Calculated properties

Formula & Space group & Method & Result \\
\hline
Ca2Zr2O5Cl2 & I4/mmm & r²SCAN+rVV10 & density 3.68 g/cm³; energy above competing phases 24 meV/atom; cohesive energy 6.45 eV/atom \\
MgCdZn2S4 & Pc & hybrid DFT (HSE06) & theoretical least direct gap 3.34 eV; theoretical band gap with spin-orbit coupling 3.32 eV \\